First-principles data

r2SCAN+D3(BJ) run on ruthenium tetroxide (I-42m) (remark: without LO-TO splitting) finished: top optical phonon = 966 cm⁻¹
DFT-PBEsol run on CIn3N3Si (Pm) finished: bulk modulus = 154 GPa
DFT (r2SCAN) run on O8Pb2Ti3 (C2/m), +1.5% (010) biaxial strain, out-of-plane dimension fixed finished: static permittivity = 91
vdW-DF3-opt2 run on chalcopyrite MgSnAs2 (I-42d) finished: volume = 28 Å³ per atom
hybrid DFT (HSE06) run on ZnSiN2 (I-42d) finished: calculated smallest direct gap = 4.784 eV
DFT-PBEsol run on BaBr6CsSb (P312) finished: volume = 45 Å³ per atom
hybrid DFT (HSE06) run on CdHgSe4Zn2 (Cm), under uniaxial strain of +2% in the [100] direction, other dimensions fixed finished: calculated band gap = 1.2 eV
AK13 run on BiCa2Rb2Sb (P4mm) finished: calculated smallest direct gap = 2.809 eV
PET-OMat-S (machine-learned potential) run on Rh3Ta4 (P6/mmm) (remark: without LO-TO splitting) finished: top optical phonon = 315 cm⁻¹
DFT-PBEsol run on AlCaGeH (P3m1) finished: bulk modulus = 55 GPa
DFT (r2SCAN) run on TaGe (P3m1) (remark: doubtful: it relaxed to a cell whose proportions differ from the given one's by over 8%) finished: lowest optical phonon at the zone centre (negative if imaginary) = 62.02 cm⁻¹
hybrid DFT (HSE06) run on MgPb2Se4Sn (Pm) finished: calculated smallest direct gap = 1.891 eV
DFT-PBEsol run on MgZnO2 (Cmmm), +1.5% biaxial strain in the (001) plane finished: volume = 13 Å³ per atom
DFT-PBEsol run on BeCd3STe3 (R3m) finished: hole mass (harmonic mean over directions) = 0.185 m_e, shear modulus (Hill average) = 17.69 GPa, Young's modulus (Hill average) = 47.25 GPa, elastic constant C11 = 71.92 GPa, elastic constant C12 = 32.96 GPa
hybrid DFT (HSE06) run on CdK2S3SeSn (Cm) finished: mean distance from the K site to its 4 nearest neighbours = 3.218 Å
DFT (r2SCAN) run on gallium niobate (C2/m) finished: energy of formation = -2.6 eV per atom
MACE-MPA-0 (machine-learned potential) run on CuMg2Zr3 (P4/mmm) finished: lowest optical phonon at the zone centre (negative if imaginary) = 66.01 cm⁻¹
DFT-PBEsol run on GeSeTe (P3m1) finished: volume = 24 Å³ per atom
DFT (r2SCAN) run on PdAu (R-3m) finished: lattice constant a = 2.849 Å, lattice constant c = 13.83 Å, density = 15.55 g/cm³, mean distance to the nearest neighbour = 2.831 Å, mean distance from Au to its 12 nearest neighbours = 2.840 Å
rVV10 run on Bi2SSn2Te4 (P-3m1) finished: volume = 33 Å³ per atom
hybrid DFT (HSE06) run on Cd3Mg2Se5 (R3m), shear strain of +3.6% between the [1-100] and [11-20] directions finished: calculated band gap = 1.9 eV
SevenNet-l3i5 (machine-learned potential) run on L12 Pd3Ti, (111) biaxial strain, ε = -1.5% finished: energy relative to the unstrained cell = 6.182 meV/atom, mean in-plane stress, positive in tension = -4.534 GPa
DFT-PBEsol run on In2La5LuN2 (I4/mmm) (remark: without LO-TO splitting) finished: top optical phonon = 402 cm⁻¹
DFT-PBEsol run on As4In5Sb (I-4m2), +1.6% uniaxial deformation along [001] (remark: without LO-TO splitting) finished: top optical phonon = 217 cm⁻¹
PET-OMAD-S (machine-learned potential) run on Cd3HgPt4 (I4/mmm) finished: shear modulus (Hill average) = 48.24 GPa, Young's modulus (Hill average) = 131.6 GPa, elastic constant C11 = 207.0 GPa, elastic constant C12 = 124.4 GPa, elastic constant C13 = 145.4 GPa, elastic constant C33 = 211.2 GPa
LAK run on Mo6GaSb (Pm-3) finished: density of states within about 0.2 eV of the Fermi level = 0.517 states/eV per atom
r2SCAN+rVV10 run on Ag4TiTe4 (I-42m), -4.5% biaxial strain in the (110) plane, other dimensions held finished: calculated smallest direct gap = 1.377 eV
DFT (LDA) run on BaO3Pd (P63/mmc) (remark: doubtful: it includes the strain energy of another functional's geometry) finished: energy relative to the P63mc structure = 14.35 meV/atom
PET-MAD-S 1.6 (machine-learned potential) run on AgCuHgS4Sn (I-4) finished: energy of formation = -0.4 eV per atom
HSE06+D3(BJ) run on Hf2SSe5Zr (P3m1) finished: mean electron mass = 0.45 electron masses
DFT (r2SCAN) run on rock-salt magnesium selenide (Fm-3m), +2.4% uniaxial deformation along [001] finished: static permittivity = 20
MACE-MPA-0 (machine-learned potential) run on NbTiZn4 (F-43m) finished: lowest optical phonon at the zone centre (negative if imaginary) = 93.90 cm⁻¹